First-principles data

formula  space group  case  method  remark  formation energy shift for q = +1 at EF = EV under -2% in-plane biaxial strain on (001), energetically preferred orientation [meV]  formation energy shift for q = +1 at EF = EV under +2% in-plane biaxial strain on (001), energetically preferred orientation [meV]  strain-induced shift in formation energy for the lowest-energy defect orientation, uniaxial stress along [110], -1% strain, q = +1, EF = E_VBM [meV]
diamond cubic Si  Fd-3m  Zn on Si's site next to interstitial Cu, in its lowest form at each charge  HSE06 hybrid DFT  the spin is unsure; a charge isn't stable at this strain  170  -18  67